{"formula": "HfAgZn", "sg": "P4/nmm", "xc": "PBEsol", "remark": "without LO-TO splitting", "highest-frequency Γ mode without LO–TO splitting [cm-1]": 175}
{"formula": "NiRaBr6", "sg": "R-3m", "xc": "HSE06", "remark": "doubtful", "calculated E_g^dir [eV]": 0.720}